First-principles data

hexagonal TiSeTe (P63mc) by DFT-LDA => E_form -0.96 eV per atom
GaAl3As4 (P-3m1) by GFN1-xTB (tight binding) (remark: doubtful: it relaxed to a cell whose proportions differ from the given one's by over 8%) => lowest zone-center optical phonon frequency (negative if imaginary) 52.88 cm^-1
tetragonal Ag2CdSnS4 (I-42m) by DFT (r2SCAN) => atomic volume 24.6 Å³ per atom
hexagonal V4SnN2Se (P-6m2) by DFT (PBEsol) => atomic volume 12.4 Å³ per atom